First-principles data

| Compound | Symmetry | Functional | Remark | Result |
|---|---|---|---|---|
| ScBiRu2O6 | R3 | r²SCAN+rVV10 | - | enthalpy of formation -1.70 eV/atom |
| HfMoN2 | P-3m1 | r²SCAN+rVV10 | doubtful | average band velocity magnitude at EF 3.613 10⁵ m/s |
| La2ScO2 | I4/mmm | SevenNet-l3i5 (machine-learned potential) | - | volume per atom 27.8 Å³ per atom |
| BiRuO3 | R3m | TPSS | doubtful: it includes the strain energy of another functional's geometry | enthalpy of formation -0.86 eV/atom |